With r2SCAN+rVV10//rev-vdW-DF2, we obtain for the reaction CHOH* → CH* + OH* on N-terminated ε-TaN(10-11) (remark: not checked against measurements) an energy of reaction with all species adsorbed separately of -2.54 eV.
With r2SCAN+rVV10, we obtain for the reaction [C4H9S]* + Hf(NMe2)4 → NMe2* + [C4H9S]Hf(NMe2)3 (Hf(NMe2)4 = tetrakis(dimethylamido)hafnium) at a full inhibitor layer of butanethiol (bound by BuSH → C4H9S* + H*; 0.7 per nm²) on amorphous SiO2 after drying, with exposed, strained Si and a free OH coverage of 1.4 per nm² (surface cell area 1.45 nm²) (remark: not checked against measurements; one patch of a glass that a learned potential made; the separated products may be too high; the slab has a lower form) a reaction energy to the fully separated products, referenced to the separated reactants of -0.27 eV.
Calculations on the etch step ClF3(g) → ClF2 (on 1 Ge) + F (on 1 Ge) (ClF3 breaking its Cl-F bond) on pristine Ge(100) in the p(2×2) asymmetric-dimer structure (cell area 1.28 nm²) with HSE06-D3(BJ)//r2SCAN+rVV10 (remark: not checked against measurements) yield a reaction energy from separated reactants to product of -5.30 eV.
With optB88-vdW//r2SCAN+rVV10, we obtain for the reaction MoO2Cl2 → MoOCl2* + O* at a full inhibitor layer of butanethiol (bound by BuSH → C4H9S* + ½ H2; 5.7 per nm²), less one molecule per cell, on clean Ru(0001) (surface cell area 1.57 nm²) (remark: not checked against measurements; the inhibitors move aside, over an unknown barrier) a reaction energy with the products still adsorbed, referenced to the separated reactants of -1.81 eV.